Calculated properties

compound, case, theory, remark, "E_seg(6→surface), negative = favourable [eV]", E(layer 2) − E(layer 6) [eV], "segregation energy from the 6th to the 3rd atomic layer, negative if favorable [eV]", "layer-6-to-layer-4 segregation energy, negative values favour segregation [eV]"
unpassivated clean GaN(10-10) surface, "neutral In atom on Ga's site, surface cell area 1.32 nm²", HSE06-D3(BJ)//r2SCAN+rVV10, r2SCAN+rVV10 missed its lab check, -0.21, 0.05, -0.11, 0.00